Computed values

Compound  Space group  System  Functional  Remark  Result
Ru(0001)-(2×2) with 0.25 ML of O in hcp sites  -  C atom (in CH3; bonded to 3 H, and to 3 Ru of the surface) of reacted AlMe3 (split into C2H6Al (on O and Ru) and CH3 (on Ru)), coverage 0.99 per nm²  r2SCAN on r2SCAN+rVV10 geometries  other products may be lower  Bader charge of C (ground state) -0.38 e; Bader charge of C (with the core hole, counting its charge) -1.16 e; adsorbate's gain of Bader electrons with the core hole (which overstates the charge transfer) 0.71
w-AlN:Lu with Lu at 16.7% of cation sites  -  (0001) film at -1% biaxial strain, one quasi-random Al40Lu8N48 cell, uniform polarization reversal through the layered hexagonal structure  HSE06 on r2SCAN+rVV10 geometries  -  calculated band gap (at the transition state) 3.40 eV
purple gold  Fm3̄m  fluorite-type structure, in tension along [111], other stresses relaxed  r2SCAN meta-GGA  this method missed its lab check  ideal tensile strength (first peak of the true stress) 17.8 GPa; ratio of the ideal strength to the Young's modulus 0.125
a Si dangling bond (backed by two Si and one Ge) near the interface of HfO2/SiO2 on Si0.5Ge0.5(001) strained to Si  -  0.6 Å into the Si0.5Ge0.5 from interface 1, the upper (001) face of Si0.5Ge0.5 against SiO2  r2SCAN meta-GGA  one site in one model; one charge is only metastable; the same calculation in HSE06 failed its lab check on Si and SiC  transition level above valence band of Si0.5Ge0.5 (+1/0) -0.36 eV